{"formula": "orthorhombic MnCo2Pt5", "sg": "Cmmm, No. 65", "xc": "SevenNet-0 (machine-learned potential)", "lowest optical phonon at the zone centre (negative if imaginary) [cm⁻¹]": 37.51}
{"formula": "orthorhombic C14H8ClNO2", "sg": "P212121, No. 19", "case": "at 3 GPa", "xc": "r2SCAN+D3(BJ)", "remark": "without LO-TO splitting", "top optical phonon [cm-1]": 3257}
{"formula": "rhombohedral Nb2Fe3Ni", "sg": "R-3m, No. 166", "case": "up-up-down spin configuration", "xc": "PBEsol+SOC", "net moment [μB/atom]": 0.1}
{"formula": "Bi2Sn3P6", "sg": "R3m", "case": "on the lattice of Bi2Sn3As6", "xc": "MGGAC", "density of states within about 0.4 eV of the Fermi level [states/eV per atom]": 0.204}
{"formula": "trigonal Mg3STe2", "sg": "P3m1, No. 156", "xc": "DFT (r2SCAN)", "mean electron mass [m_e]": 0.28}
{"formula": "tetragonal ordered MnIn0.5Al0.5", "sg": "P4/mmm, No. 123", "xc": "DFT (r2SCAN)", "remark": "doubtful: the cells may differ in a second way, such as a distortion that only some of them made, so their differences needn't come from the stated change", "net moment [μB/atom]": 1.7}
{"formula": "trigonal SiP2O6F2", "sg": "P-3, No. 147", "case": "+0.75% (0001) biaxial strain", "xc": "r2SCAN+D3(BJ)", "volume [Å³/atom]": 11}
{"formula": "cubic ScIrCoGe", "sg": "F-43m, No. 216", "xc": "SCAN+rVV10", "density of states within about 0.2 eV of the Fermi level [states/eV per atom]": 0.295, "mean Fermi velocity [10⁵ m/s]": 5.275, "spin polarisation near the Fermi level [%]": 74.47, "largest spin moment on one atom [μB]": 1.383}